Calculated properties

With LDA, we obtain for ReW₂S₆O₃ [Cmmm] a density of electronic states g(E) within roughly 0.4 eV on either side of the Fermi level of 0.375 states/eV per atom.
With GGA-PBEsol, we obtain for Al₃Ta₄C₆ [P6₃/mmc] a density of electronic states g(E) within roughly 0.4 eV on either side of the Fermi level of 0.192 states/eV per atom.
With r2SCAN+rVV10, we obtain for FeCo [Fd3̄m] a density of electronic states g(E) within roughly 0.4 eV on either side of the Fermi level of 0.805 states/eV per atom, a spin polarisation near the Fermi level of -69.78 % and a largest local spin magnetic moment μ_spin of 2.878 μ_B. Experimentally, FeCo (ordered CsCl type, Pm-3m) has an ordered moment of 3.05 μB (for Fe, approximate).
With LAK, we obtain for stage-1 RbC₈ (at 8 GPa) (remark: doubtful) a density of electronic states g(E) within roughly 0.4 eV on either side of the Fermi level of 0.159 states/eV per atom.
With GGA-PBE, we obtain for Ni₂Zr₂GeSi [Pmn2₁] (on the lattice of Ti2Ni2GeSi) (remark: doubtful: the average over energy may be far from the value at the Fermi level itself, and can even change the other way) a density of electronic states g(E) within roughly 0.4 eV on either side of the Fermi level of 0.410 states/eV per atom.
Calculations on hexagonal NiMg₂ [P6₂22] (+2.4% biaxial strain in the (10-10) plane) with revPBE yield a density of electronic states g(E) within roughly 0.4 eV on either side of the Fermi level of 0.543 states/eV per atom.
Calculations on AlW₄C₃ [P6₃/mmc] with r²SCAN yield a density of electronic states g(E) within roughly 0.4 eV on either side of the Fermi level of 0.567 states/eV per atom.
With GGA-PBEsol, we obtain for W₃TiSi₈ [Immm] (remark: doubtful: the average over energy may be far from the value at the Fermi level itself, and can even change the other way) a density of electronic states g(E) within roughly 0.4 eV on either side of the Fermi level of 0.256 states/eV per atom.
With GGA-PBE, we obtain for PbSi₂Ge₃ [Cm] (on the lattice of SnSi2Ge3) a density of electronic states g(E) within roughly 0.4 eV on either side of the Fermi level of 0.105 states/eV per atom.
With GGA-PBEsol, we obtain for PtCu3Al8 [C222] (+1.5% biaxial strain in the (001) plane, other dimensions held) a density of electronic states g(E) within roughly 0.4 eV on either side of the Fermi level of 0.388 states/eV per atom, a strain-induced change in total energy of 5.238 meV/atom and a direction-averaged in-plane stress σip (positive for tension) of 3.659 GPa.
Calculations on Pt₃PbS₄Se₄ [P2/m] with GGA-PBEsol yield a density of electronic states g(E) within roughly 0.4 eV on either side of the Fermi level of 0.259 states/eV per atom.
Calculations on Ba3Nb2SnO9 [Cmmm] with GGA-PBE yield a density of electronic states g(E) within roughly 0.4 eV on either side of the Fermi level of 0.240 states/eV per atom.
Calculations on Pt₄RuMoSi₆ [Pm] (+2.25% shear strain between [010] and [001]) with RPBE yield a density of electronic states g(E) within roughly 0.4 eV on either side of the Fermi level of 0.289 states/eV per atom.
Calculations on AlB2As3 [P-6m2] (at 2 GPa) with r²SCAN yield a density of electronic states g(E) within roughly 0.4 eV on either side of the Fermi level of 0.246 states/eV per atom.
With r²SCAN, we obtain for NiCuCoRh [Pmm2] (Pmm2 order with 50% unlike pairs) a density of electronic states g(E) within roughly 0.4 eV on either side of the Fermi level of 0.977 states/eV per atom, a spin polarisation near the Fermi level of -64.09 % and a largest local spin magnetic moment μ_spin of 2.146 μ_B.
With GGA-PBEsol, we obtain for Al₃Ga₃N₄P₂ [Cm] (-3.6% biaxial strain in the (001) plane) a density of electronic states g(E) within roughly 0.4 eV on either side of the Fermi level of 0.054 states/eV per atom, a strain-induced change in total energy of 26.60 meV/atom and a direction-averaged in-plane stress σip (positive for tension) of -8.848 GPa.